Simulation summary

InBNP in P3m1
functional: GGA-PBE
bulk modulus: 125 GPa

CoCu5Sn6 in P-3m1, trigonal, +1% [1-100] uniaxial strain
functional: GGA-PBEsol
calculated band gap: 0.00 eV

TaWRh3Co3 in P-4m2
functional: GGA-PBE
volume: 13.3 Å³ per atom

Hf4Zr2C3N3 in Cm, monoclinic, ε_biax = +2.4% in the (010) plane
functional: RPBE
density of states within about 0.4 eV of the Fermi level: 0.236 states/eV per atom

VMoN2 in P-6m2, hexagonal, lattice parameters set to NbMoN2 values
functional: RPBE
density of states within about 0.2 eV of the Fermi level: 0.554 states/eV per atom
mean Fermi velocity: 2.841 10⁵ m/s

Li7TaSe6 in R3, rhombohedral
functional: LAK
hole mass (harmonic mean over directions): 0.413 m_e

ordered Mg0.5Zn0.5O in Cm, monoclinic, +1.5% [100] uniaxial strain
functional: GLLB-SC
mean electron mass: 0.35 electron masses

ordered Ga0.5Al0.5P0.75As0.25 in Amm2, orthorhombic, -2.4% [010] uniaxial strain
functional: HSE06@PBE
calculated smallest direct gap: 1.993 eV